First-principles data

formula, space group, system, theory, result
Al1 Ti1, "Pmmm, No. 47", "Ga substituting for Al (next to 7 Al and 5 Ti), 1 in every 12 substituted", PBEsol, lattice constant a 3.041 Å; lattice constant b 3.760 Å; lattice constant c 8.523 Å; mean distance from the doped site to its 12 nearest neighbours 2.848 Å; change in volume per atom -0.235 %
osbornite (TiN), -, "Cl substituting for N, 1 in every 16 substituted", PBEsol, lattice constant a 4.260 Å; mean distance from the doped site to its 6 nearest neighbours 2.364 Å; change in volume per atom 4.027 %
Ge1 Sb2 Se2 Te2, "R3m, No. 160", -, rev-vdW-DF2, lattice constant a 4.152 Å; lattice constant c 40.05 Å; density 6.075 g/cm³; mean distance to the nearest neighbour 2.904 Å; mean spacing of the layers 13.35 Å
fluorite-type SrCl2, "Fm-3m, No. 225", "Lu substituting for Sr, 1 in every 16 substituted", PBEsol, lattice constant a 6.877 Å; mean distance from the doped site to its 8 nearest neighbours 2.826 Å; change in volume per atom -1.347 %